Calculated properties

[r²SCAN-D4/SMD//B3LYP-D4 with 12 explicit outer waters] dissociation of [Ag(C3H3O4)(H2O)3] into [Ag(C3H2O4)(H2O)]⁻, H⁺ and 2 H2O in water, ligand, in any protonation state: malonate (remark: the same calculation in ωB97M-V/SMD missed its lab check; the method's mean absolute error on like measurements is 2.6 log units): pKa at 25 °C = 0.9
[r²SCAN-D4/SMD//B3LYP-D4 with no outer waters and a literature proton hydration energy] reaction [Cr(C2H3O2)(H2O)5]²⁺ ⇌ [Cr(C2H3O2)(OH)(H2O)4]⁺ + H⁺ in aqueous solution, ligand, in any protonation state: acetate (remark: the same calculation in ωB97M-V/SMD missed its lab check; the method's mean absolute error on like measurements is 4.0 log units): pKa at 25 °C = -1.3
[PBE0-D3(BJ)/SMD//B3LYP-D4 with 12 explicit outer waters] the aqueous equilibrium [Mg(C2H6O7P2)(H2O)4] ⇌ [Mg(C2H5O7P2)(H2O)4]⁻ + H⁺, ligand, in any protonation state: 1-hydroxyethane-1,1-diphosphonate (remark: the same calculation in ωB97M-V/SMD missed its lab check; the method's mean absolute error on like measurements is 2.2 log units): pKa at 25 °C = 6.4
[PBE0-D3(BJ)/SMD//B3LYP-D4 with 12 explicit outer waters] [Bi(C6H4O2)(H2O)3]⁺(aq) = [Bi(C6H4O2)(OH)(H2O)2](aq) + H⁺(aq), ligand, in any protonation state: catecholate (remark: the same calculation in ωB97M-V/SMD missed its lab check; the method's mean absolute error on like measurements is 2.2 log units): pKa at 25 °C = 2.7
[PBE0-D3(BJ)/SMD//B3LYP-D4 with no outer waters and a literature proton hydration energy] aqueous-phase conversion of [Fe(C3H3O4)(H2O)5]⁺ to [Fe(C3H2O4)(H2O)4] with release of H2O and H⁺, ligand, in any protonation state: malonate (remark: the same calculation in ωB97M-V/SMD missed its lab check; the method's mean absolute error on like measurements is 4.1 log units): pKa at 25 °C = 2.6
[PBE0-D3(BJ)/SMD//B3LYP-D4 with no outer waters and a literature proton hydration energy] aqueous equilibrium [Ag(SO4)(H2O)3]⁻ ⇌ [Ag(SO4)(OH)]²⁻ + 2 H2O + H⁺, ligand, in any protonation state: sulfate (remark: the same calculation in ωB97M-V/SMD missed its lab check; the method's mean absolute error on like measurements is 4.1 log units; a structure keeps a stray imaginary mode): pKa at 25 °C = 12.6
[PBE0-D3(BJ)/SMD//B3LYP-D4 with 12 explicit outer waters] aqueous-phase conversion of [Cd(C6H5O2)(H2O)4]⁺ to [Cd(C6H4O2)(H2O)3] with release of H2O and H⁺, ligand, in any protonation state: catecholate (remark: the same calculation in ωB97M-V/SMD missed its lab check; the method's mean absolute error on like measurements is 2.2 log units): pKa at 25 °C = 4.2
[ωB97M-V/SMD//B3LYP-D4 with no outer waters and a literature proton hydration energy] [Sr(C2HO4)(H2O)6]⁺(aq) = [Sr(C2O4)(H2O)6](aq) + H⁺(aq), ligand, in any protonation state: oxalate (remark: this method missed its lab check; the method's mean absolute error on like measurements is 4.1 log units): pKa at 25 °C = 3.5, standard Gibbs energy of reaction at 25 °C = 19.8 kJ/mol
[r²SCAN-D4/SMD//B3LYP-D4 with 12 explicit outer waters] [Mn(HSO4)(H2O)5]⁺(aq) = [Mn(SO4)(H2O)5](aq) + H⁺(aq), ligand, in any protonation state: sulfate (remark: the same calculation in ωB97M-V/SMD missed its lab check; the method's mean absolute error on like measurements is 2.6 log units): pKa at 25 °C = -0.7
[PBE0-D3(BJ)/SMD//B3LYP-D4 with 12 explicit outer waters] the aqueous equilibrium [Cu(C3H4N2)2(H2O)3]²⁺ ⇌ [Cu(C3H4N2)2(OH)(H2O)2]⁺ + H⁺, ligand, in any protonation state: imidazole (remark: the same calculation in ωB97M-V/SMD missed its lab check; the method's mean absolute error on like measurements is 2.2 log units): pKa at 25 °C = 5.7
[DLPNO-CCSD(T)/CBS//B3LYP-D4 plus ωB97M-V/SMD solvation with no outer waters and a literature proton hydration energy] addition of H2O to aqueous [B(H3SiO4)(OH)2] with loss of H⁺ to form [B(H3SiO4)(OH)3]⁻, ligand, in any protonation state: silicate (remark: the same calculation in ωB97M-V/SMD missed its lab check; the method's mean absolute error on like measurements is 4.4 log units): pKa at 25 °C = 11.5
[PBE0-D3(BJ)/SMD//B3LYP-D4 with no outer waters and a literature proton hydration energy] the aqueous equilibrium [Ti(C2H4NO2)2(OH)2] ⇌ [TiO(C2H4NO2)2(OH)]⁻ + H⁺, ligand, in any protonation state: glycinate (remark: the same calculation in ωB97M-V/SMD missed its lab check; the method's mean absolute error on like measurements is 4.1 log units): pKa at 25 °C = 9.1